First-principles data

Calculations on the gas-phase reaction CH2CCHC(CH2)OH → CH2CCCCH2 + H2O with r2SCAN-D4//PBE0-D3(BJ) (remark: not checked against measurements) yield a reaction enthalpy at 298 K of 128.1 kJ/mol.
Calculations on BaSnO3 perovskite ((001) film at +2% biaxial strain, space group Fmmm, pseudocubic axes a ≤ b, single domain at 0 K and fixed strain) with DFT (LDA) (remark: not checked against measurements; its symmetry isn't settled) yield a permittivity between fields of ±1 MV/cm (normal to the film) of 18.6, a polarization induced by 1 MV/cm (normal to the film) of 1.55 μC/cm² and an energy density stored at 1 MV/cm (normal to the film) of 0.78 J/cm³.